First-principles data

DFT (r2SCAN) gives an H on metal at an O vacancy holding one H (charge -1; with two electrons trapped on metals) in amorphous Ga-Zn mixed oxide with a molar Ga-to-Zn ratio of 5:1 (remark: such values missed their lab check, which had only other elements; a learned potential made the glass; most sites are probably less stable than at charge +1) a size of the quadrupole coupling C_Q of ²H (mean over 6 sites) of 0.093 MHz, a size of the quadrupole coupling C_Q of ²H (lowest of 6 sites) of 0.066 MHz, a size of the quadrupole coupling C_Q of ²H (highest of 6 sites) of 0.109 MHz and a scatter (1σ) of the size of the quadrupole coupling C_Q of ²H (over 6 sites) of 0.017 MHz.

LAK on r2SCAN geometries predicts that an H atom (neighbours Zn at 1.85 Å (which has 4 O), In at 2.07 Å (5 O), In at 2.24 Å (5 O); nearest O at 2.85 and 2.85 Å) at an O vacancy holding two H (charge +2; as one H on metal and a hydroxyl; the missing O was bonded to 2 In and 2 Zn; nearest metals Zn at 1.9 Å, In at 2.2 Å, In at 2.2 Å, Zn at 2.6 Å and Zn at 3.5 Å) in a-InGaZnO (In:Ga:Zn = 2:1:1) (remark: such values missed their lab check, which had only other elements; a learned potential made the glass) has a quadrupole coupling C_Q of ²H of 0.030 MHz and a field-gradient asymmetry η of 0.79.